{"formula": "WMoS3Se", "sg": "Cm", "case": "sheet, 1 layer", "xc": "HSE06@PBE", "theoretical electronic band gap [eV]": 2.35}
{"formula": "SnPtSe4", "sg": "C2/m, No. 12", "xc": "vdW-DF", "average volume per atom [Å3/atom]": 27.8}
{"formula": "Sn2Pb2Si4C5Ge3", "sg": "Pm, No. 6", "xc": "PBEsol", "near-Fermi-level density of states (DOS, window half-width ≈ 0.4 eV) [states/eV per atom]": 0.202, "E_mix (ref. Sn4Si4C5Ge3 and Pb4Si4C5Ge3, both Pm) [meV atom⁻¹]": -15.11}
{"formula": "ordered CdS0.5Se0.5", "sg": "R3m, No. 160", "case": "As on the S site, under -3% of biaxial strain in the (0001) plane ({111} on the underlying cubic axes), 25% As", "xc": "PBEsol", "lattice parameter along the a axis [Å]": 4.086, "lattice parameter c [Å]": 21.48, "average nearest-neighbor distance at the 4-coordinate dopant site [Å]": 2.545, "lattice volume change on a per-atom basis [%]": 1.084}
{"formula": "(100)-oriented SrPd2As2 surface", "sg": "P4/nmm, No. 129", "case": "6.7 Å film", "measured": "bulk SrPd2As2 (ThCr2Si2 type, collapsed tetragonal, I4/mmm): band gap = 0 eV (a metal, no gap)", "xc": "WC", "theoretical electronic band gap [eV]": 0.00}
{"formula": "(11-20)-oriented Y2Ni2SiTe surface", "sg": "R3m, No. 160", "case": "8.6 Å film", "xc": "HSE06", "conduction band minimum below the vacuum level [eV]": 2.80}
{"formula": "Pt2Si", "sg": "I4/mmm, No. 139", "xc": "PBEsol", "near-Fermi-level density of states (DOS, window half-width ≈ 0.2 eV) [states/eV per atom]": 0.252, "Fermi-surface average of vF [10⁵ m/s]": 10.58}
{"formula": "Sc2AlIn3N6", "sg": "Cm, No. 8", "xc": "rev-vdW-DF2", "remark": "doubtful: it includes the strain energy of another functional's geometry", "ΔEf [eV/atom]": -0.81}
{"formula": "Li8PbO6", "sg": "R-3", "case": "neutral O vacancy, 30-atom cell, from the pure elements", "xc": "PBEsol", "remark": "doubtful", "E_form [eV]": 3.39}
{"formula": "Mo2SeTe3", "sg": "P-6m2", "case": "Cl substituting for Se, 1 in 6", "xc": "PET-OMat-S (machine-learned potential)", "remark": "doubtful: it includes the strain energy of another functional's geometry", "substitution energy E_sub [eV]": 0.29}
{"formula": "(0001)-oriented Li3Bi surface", "sg": "P6_3/mmc, No. 194", "case": "8.5 Å film", "xc": "SCAN", "remark": "doubtful: it includes the strain energy of another functional's geometry", "γ_surf [J/m^2]": 0.37}
{"formula": "GaAlAsP", "sg": "I2_12_12_1, No. 24", "xc": "r²SCAN", "ΔEf [eV/atom]": -0.59}